Computed values

Calculations on GaTi4C2Se [P-6m2, #187] with LDA yield a calculated band gap of 0.00 eV.
With rev-vdW-DF2, we obtain for Sn2ZrS4Se2 [Cm, #8] a calculated band gap of 0.27 eV.
With HSE06, we obtain for AlBNP [C2/m, #12] (lattice parameters set to GaBNP values) an electron effective mass of 0.47 electron masses.
Calculations on VZrSnTe6 [Cm, #8] with HSE06 yield a density of states within about 0.2 eV of the Fermi level of 0.372 states/eV per atom, a spin polarisation near the Fermi level of 9.27 % and a largest spin moment on one atom of 2.038 μB.
With r2SCAN, we obtain for Sc3Au2Zn2Sn2 [Cm] a density of states within about 0.2 eV of the Fermi level of 0.503 states/eV per atom, a shear modulus (Hill average) of 42.88 GPa, a Young's modulus (Hill average) of 111.3 GPa, a Poisson's ratio (Hill average) of 0.298, a longitudinal speed of sound in a polycrystal of 4.212 km/s and a transverse speed of sound in a polycrystal of 2.258 km/s.
Calculations on Cu5Hg [P-62m, #189] with HSE06 (remark: without LO-TO splitting) yield a highest zone-center phonon of 202 cm⁻¹.
Calculations on PdPt2NiSi4 [Pm, #6] with r2SCAN yield a density of states within about 0.2 eV of the Fermi level of 0.276 states/eV per atom.
Calculations on C16H10ZnN4O2 [P-1, #2] (+1.2% uniaxial deformation along [100]) with GAM (remark: doubtful) yield an electron effective mass of 5.33 electron masses.